Computed values

crystal  space group  functional  calculated band gap [eV]
W3Se2S4  Cm  vdW-DF3-opt2  0.95
Fe$_{4}$Se$_{9}$Sn  P$\bar{1}$  hybrid DFT (HSE06)  1.25
ZrVC2  P63/mmc  DFT (r2SCAN)  0.00
Al$_{2}$Ga$_{3}$HfLa$_{3}$O$_{14}$  P321  DFT (r2SCAN)  4.93
HfZr2Al12C12  P-31m  DFT (r2SCAN)  0.00
PdCu5Sb3  Pmmn  DFT (LDA)  0.00
Ge$_{5}$Y$_{3}$  P$\bar{6}$2c  DFT (r2SCAN)  0.00
Li$_{2}$N$_{2}$Ti  Pmma  QSGW  3.19